Calculated properties

PBEsol gives GeSiW (No. 123) an elastic stiffness coefficient c33 of 463.1 GPa and an elastic stiffness coefficient c44 of 181.1 GPa.